Simulation summary

formula & system & functional & result \\
\hline
product complex that precedes separation into CH3CHOH and Si(OH)(OSiH3)3 in the vapor-phase CH3CH2OH + Si(O)(OSiH3)3 reaction & doublet; second reactant: a molecular model of a non-bridging oxygen, which is an Si-O radical; surface modeled: silica & ωB97X-D3(BJ) & entropy change from the isolated reactants at 298 K and 1 bar -180.4 J/(mol K); Hirshfeld group charge Q of the atoms originating from the first reactant 0.23 e; total spin population on the atoms of the first reactant 0.96 \\
intermediate in the gas-phase ligand-exchange reaction WBr5 + BH3 → WHBr4 + BH2Br & doublet, with both the old and the new bonds & ωB97X-D3(BJ) & entropy change from the isolated reactants at 298 K and 1 bar -156.1 J/(mol K); length of the additional W-B bond between the two reactants 2.68 angstrom; Mayer bond order of the additional W–B bond between the two reactants 0.21; Hirshfeld group charge Q of the atoms originating from the first reactant 0.17 e; total spin population on the atoms of the first reactant 1.00 \\
reactant complex of the gas-phase protolysis Ru(EtCp)(dmpd) + HCOOH → Ru(EtCp)(HCOO) + Hdmpd & singlet; Hdmpd: 2,4-dimethyl-1,3-pentadiene, dmpd: 2,4-dimethylpentadienyl & ωB97X-D3(BJ) & entropy change from the isolated reactants at 298 K and 1 bar -163.1 J/(mol K); Hirshfeld group charge Q of the atoms originating from the first reactant 0.08 e \\
reactant complex of the gas-phase oxidative addition Rh(C2H4)(acac) + H2O → RhH(C2H4)(acac)(OH) & singlet; acac: acetylacetonate & ωB97X-D3(BJ) & entropy change from the isolated reactants at 298 K and 1 bar -141.4 J/(mol K); Hirshfeld group charge Q of the atoms originating from the first reactant -0.18 e \\
product complex of the gas-phase reaction Zr(N(CH3)2)4 + Si(OH)(NH2)3 → Zr(OSi(NH2)3)(N(CH3)2)3 + HN(CH3)2 & singlet; second reactant: a molecular model of a silanol on nitride; surface modeled: silicon nitride & ωB97X-D3(BJ) & entropy change from the isolated reactants at 298 K and 1 bar -208.3 J/(mol K); Hirshfeld group charge Q of the atoms originating from the first reactant 0.17 e \\
the product complex of the gas-phase reaction Si(OCH3)3(CH2CH2CH3) + Si(OH)3(Si(OH)3) → Si(OCH3)2(Si(OH)3)(CH2CH2CH3) + Si(OH)3(OCH3) & singlet; second reactant: a molecular model of an oxygen vacancy, which is an Si-Si bond; surface modeled: silica & ωB97X-D3(BJ) & entropy change from the isolated reactants at 298 K and 1 bar -211.0 J/(mol K); Hirshfeld group charge Q of the atoms originating from the first reactant 0.05 e \\
the product complex of the gas-phase ligand exchange TiBr4 + AlH3 → TiHBr3 + AlH2Br & singlet & ωB97X-D3(BJ) & entropy change from the isolated reactants at 298 K and 1 bar -126.8 J/(mol K); length of the additional Ti-Al bond between the two reactants 2.92 angstrom; Mayer bond order of the additional Ti–Al bond between the two reactants 0.26; length of the additional Ti-H bond between the two reactants 1.79 angstrom; Mayer bond order of the additional Ti–H bond between the two reactants 0.52; length of the additional Br-Al bond between the two reactants 2.38 angstrom \\
the reactant complex of the gas-phase reaction HfCl4 + cyclo[OSiH2OSiH2OSiH2OSiH2] → Hf(OSiH2OSiH2OSiH2OSiH2Cl)Cl3 & singlet; second reactant: a molecular model of a siloxane ring of four Si; surface modeled: silica & ωB97X-D3(BJ) & entropy change from the isolated reactants at 298 K and 1 bar -179.0 J/(mol K); Hirshfeld group charge Q of the atoms originating from the first reactant -0.07 e \\
an intermediate of the gas-phase protolysis Ru(dmpd)2 + HCl → Ru(dmpd)Cl + Hdmpd & singlet, whose only reacting bonds are the old Ru-C and the new H-C; Hdmpd: 2,4-dimethyl-1,3-pentadiene, dmpd: 2,4-dimethylpentadienyl & ωB97X-D3(BJ) & entropy change from the isolated reactants at 298 K and 1 bar -136.7 J/(mol K); length of the additional Ru-H bond between the two reactants 1.91 angstrom; Mayer bond order of the additional Ru–H bond between the two reactants 0.21; Hirshfeld group charge Q of the atoms originating from the first reactant 0.56 e \\
intermediate in the gas-phase ligand-exchange reaction TiI4 + Al(C2H5)3 → Ti(C2H5)I3 + Al(C2H5)2I & S = 0, new bonds formed and old bonds not yet broken & ωB97X-D3(BJ) & entropy change from the isolated reactants at 298 K and 1 bar -196.6 J/(mol K); length of the additional Ti-Al bond between the two reactants 2.65 angstrom; Mayer bond order of the additional Ti–Al bond between the two reactants 0.24; length of the additional Ti-C bond between the two reactants 2.50 angstrom; Mayer bond order of the additional Ti–C bond between the two reactants 0.44; Hirshfeld group charge Q of the atoms originating from the first reactant -0.09 e \\
reactant complex of the gas-phase reaction Si(CH3)3(NHSi(CH3)3) + HOSiH2OSiH2OH → Si(CH3)3(OSiH2OSiH2OH) + Si(CH3)3(NH2) & singlet; second reactant: a molecular model of a pair of neighbouring silanols; surface modeled: silica & ωB97X-D3(BJ) & entropy change from the isolated reactants at 298 K and 1 bar -198.0 J/(mol K); Hirshfeld group charge Q of the atoms originating from the first reactant 0.09 e \\
product complex of the vapor-phase ligand redistribution TaBr5 + AlI3 → TaBr4I + AlBrI2 & spin-zero state & ωB97X-D3(BJ) & entropy change from the isolated reactants at 298 K and 1 bar -172.3 J/(mol K); length of the additional Br-Al bond between the two reactants 2.38 angstrom; Mayer bond order of the additional Br–Al bond between the two reactants 0.73; Hirshfeld group charge Q of the atoms originating from the first reactant 0.08 e \\